1. m-ZrO$_2$ (space group P21/c) with substitutional Y at 3.12% and Sc at 3.12% of cation sites plus charge-compensating vacancies at 1.56% of O sites, stress-free, one quasi-random Zr30YScO63 cell: r2SCAN+rVV10 density 5.720 g/cm³, effective polar phonon frequency 347 cm-1
2. amorphous phase of In-Ga-Zn-O with 1:3:2 cation stoichiometry, O atom (bonded to 3 Ga at 1.84 to 1.91 Å), defect-free, quenched sample 2: r2SCAN with semicore states (remark: such values missed their lab check; a learned potential made the glass) quadrupole coupling C_Q of ¹⁷O 5.21 MHz
3. gas-phase dissociative ionization e⁻ + GaMe(SiMe3) → Ga(SiMe3)⁺ + CH3 + 2 e⁻: r2SCAN-D4//ωB97X-D3(BJ) (remark: not checked against measurements) thermochemical threshold energy at 0 K 8.22 eV
4. Si(100)-(2×1), with one Cl on each dimer atom, reaction AsH3 → AsH2* + H* (opening one of the surface's Si-Si bonds), 1.18 nm² cell: ωB97M-V//r2SCAN+rVV10 (remark: r2SCAN+rVV10 missed its lab check on barriers) activation barrier (from the adsorbed state) 2.22 eV, transition-state energy (relative to the separated reactants) 2.06 eV
5. (10$\bar{1}$0) 180° domain wall in R3c LiNbO$_3$, the X wall, at -3% biaxial strain across the polar axis: r2SCAN+rVV10 wall width 2ξ of a tanh profile 1.8 Å
6. W substituted at the Ti position in non-crystalline Ti$_{47}$N$_{33}$O$_{20}$, mean over sites: r2SCAN (remark: a learned potential made the glass) Bader charge of W 1.39 e, Bader volume of W 13.4 Å³, magnetic moment of W 0.0 μB, distance from W to its nearest atom 2.05 Å
7. bare Mo(110), reaction Ru(EtCp)2 → Ru(EtCp)* + EtCp* (Ru(EtCp)2 = bis(ethylcyclopentadienyl)ruthenium) at a full inhibitor layer of pyridine (bound by pyridine → C5H4N* + ½ H2; 4.6 per nm²), 1.54 nm² cell, gas at 10 Pa: transition-state theory on r2SCAN+rVV10 (remark: not checked against measurements; from a constrained structure, not a true saddle; the final products' energy is unknown; with estimated vibrations) log10 of the net rate per site in s⁻¹, ignoring competing reactions (150 °C) -74.8, log10 of the net rate per site in s⁻¹, ignoring competing reactions (250 °C) -60.8, log10 of the net rate per site in s⁻¹, ignoring competing reactions (350 °C) -51.2
8. OH-terminated α-cristobalite SiO$_2$(101) (single silanols, 4.9 OH/nm²), reaction OH* + BuSH → SBu* + H2O (BuSH = butanethiol), 1.63 nm² cell: r2SCAN+rVV10 length of the new Si-S bond in the product 2.12 Å
9. Ga$_2$O$_3$ (amorphous), O atom (bonded to 4 Ga at 1.90 to 2.30 Å), defect-free, quenched sample 3: r2SCAN with semicore states (remark: such values missed their lab check; a learned potential made the glass) quadrupole coupling C_Q of ¹⁷O 3.88 MHz
10. free-standing (111) slab of monoclinic (P21/c) Hf$_{0.5}$Zr$_{0.5}$O$_2$ with 3 cation layers, Hf and Zr in alternate planes, with 4 × (O replaced by 2 F) on each face per 49 Å² cell: HSE06 on r2SCAN+rVV10 geometries (remark: not checked against measurements; the k-mesh can miss a band edge) electron affinity (from the bulk band edge, mean of both faces) 5.46 eV
11. gaseous SF4Br, name: bromotetrafluorosulfur: ωB97X-D3(BJ) (remark: a species has a lower, rearranged form; the neutral has a lower form) S-F distance (center to ligand) 1.625 Å, S-Br distance 2.184 Å, Br-S-F angle 93 degrees, smallest F-S-F angle 90 degrees, largest F-S-F angle 174 degrees
12. cubic Ag in Fm$\bar{3}$m, cubic, suspended (100)-oriented film, 3.08 nm in thickness,, 15 atomic layers: PBEsol + non-self-consistent spin-orbit coupling on rescaled r2SCAN geometries density of states at the Fermi level 0.266 states/(eV atom)
13. O site occupied by F in a stack of amorphous HfO$_2$ between two TiN(111) contacts with an extra 5.2 O per nm², 1.9 Å from the electrode's outer plane at interface 1, at a site bonded to 1 Hf + 3 Ti, 8.6×10¹³ per cm²: r2SCAN (remark: one site in one model; the defect moves or rebonds away from this site; includes a wider rearrangement of the stack; not checked against measurements) formation energy at the electrode's Fermi level (against F2 molecules and O2 molecules) -1.14 eV
14. gaseous NiO2⁻, quartet, anion of: nickel dioxide: ωB97X-D3(BJ) (remark: a ground state's spin is unsure) zero-point energy 0.126 eV
15. gas-phase reaction SbH2(OtBu) → SbH + tBuOH: ωB97M(2)//PBE0-D3(BJ) (remark: not checked against measurements; the products need a change of spin) activation enthalpy at 298 K (one step) 190.3 kJ/mol
16. aqueous cleavage of the Ga-O bond of Ga(OH)2(H2O)-OSn(OH)3 (a cluster model of an oxide of In, Ga, Zn or Sn, such as IGZO or ITO) by acid hydrolysis with H3O⁺, 3 further explicit waters, etchant at 1 mol/L, hydrolysis: B3LYP-D4/C-PCM (remark: this method missed its lab check; the metal has fewer neighbors than in many solids, so may react far more easily than its film; the metal may hold too few waters; ωB97M-V's barriers on metals are below measured ones; forms with a further bridge, which can be much lower, were left out) Gibbs energy rise at 25 °C (between the two points that set ωB97M-V's barrier) 41.6 kJ/mol
17. HF adsorbed on the Si-terminated Mo$_3$Si(110) surface: r2SCAN+rVV10//rev-vdW-DF2 (remark: the same calculation in rev-vdW-DF2 missed its lab check) adsorption energy (negative if bound) -0.31 eV
18. slab of Al$_{0.25}$Ga$_{0.75}$N with Si$_3$N$_4$-covered polar faces, N atom (bonded to 3 Si at 1.71 to 1.83 Å; 6.3 Å from the defect's centre; 5.7 Å into the amorphous Si3N4 from the interface at the metal face (0001) of Al0.25Ga0.75N) at interstitial H (charge +1; 1.5 Å into the amorphous Si3N4 from the interface at the metal face (0001) of Al0.25Ga0.75N) in a stack: HSE06 (remark: one small model of the interface) intrinsic-atomic-orbital (IAO) charge of N (ground state) -1.08 e
19. ordinary-density a-SiO$_2$ from a bond-switching model, with one extra In atom, Fermi level at mid-gap: HSE06 on r2SCAN geometries (remark: not checked against measurements; the glass is a bond-switching model) most stable charge state 1 e
20. gaseous thionyl chloride (SOCl2), S atom (bonded to O and 2 Cl), isolated molecule: PBEsol ΔSCF on r2SCAN+rVV10 geometries core-level S 2p3/2 binding energy (from the vacuum level, calibrated to one measured line) 174.16 eV, core-level S 2p3/2 binding-energy shift (relative to S bonded to 2 H in gaseous H2S) 3.96 eV
21. amorphous In-Zn-O with In:Zn = 1:3, metal atom (of those within 4 Å) whose 1s level changes most at an O vacancy (charge +2): r2SCAN ΔSCF (remark: not checked against measurements; a learned potential made the glass; without the cell's charged background, about 0.2 eV higher per unit of positive charge; some sites include a lasting rearrangement of the glass) core-level Zn 2p binding-energy shift (relative to its element's mean in the defect-free film, mean over 15 sites where that is Zn) 0.40 eV, core-level Zn 2p binding-energy shift (relative to its element's mean in the defect-free film, lowest of 15 sites where that is Zn) 0.01 eV, core-level Zn 2p binding-energy shift (relative to its element's mean in the defect-free film, highest of 15 sites where that is Zn) 0.65 eV, core-level Zn 2p binding-energy shift (relative to its element's mean in the defect-free film, mean over the 7 sites where it's bonded to 3 O) 0.53 eV, core-level Zn 2p binding-energy shift (relative to its element's mean in the defect-free film, mean over the 8 sites where it's bonded to 4 O) 0.29 eV
22. short-circuited Ru(0001)/wurtzite Al$_{0.67}$Sc$_{0.33}$N(0001)/Ru(0001) capacitor, 6 cation planes thick, ordered alloy with zigzag chains of the rarer cation, hcp Ru strained to fit the film, abrupt single-domain model: RPBE on r2SCAN+rVV10 geometries (remark: the same calculation in HSE06 missed its lab check; the film is so thin that its interfaces distort its middle) electron barrier (interface that the polarization points away from) 1.10 eV, electron barrier (interface that the polarization points toward) 1.58 eV, hole barrier (interface that the polarization points away from) 1.80 eV, hole barrier (interface that the polarization points toward) 1.31 eV
23. rutile SnO2 in P42/mnm, interstitial Fe, charge +3, 5 unpaired electrons, no free-carrier scattering, averaged over directions: HSE06 (partly with r2SCAN force constants) + T-matrix and Boltzmann transport (remark: the same calculation in r2SCAN missed its lab check on dopants that give free carriers; the defect's scattering is probably a little low; leaves out scattering by the defect's spin or reorientation) threshold defect concentration (lowering the lattice thermal conductivity at 300 K by 10%) 9.7e+18 cm⁻³, threshold defect concentration (lowering the lattice thermal conductivity at 300 K by 50%) 1.4e+20 cm⁻³
24. amorphous Si$_2$N$_2$O with one added Li atom, charge 0, mean over cells' lowest sites: r2SCAN (remark: not checked against measurements; a learned potential made the glass; an electronic state is unsure; the guest binds to a flaw of the glass in some cells; charge or spin leaves the guest in some cells) solution energy (against bulk Li) -0.99 eV, solution energy (against a free Li atom) -2.56 eV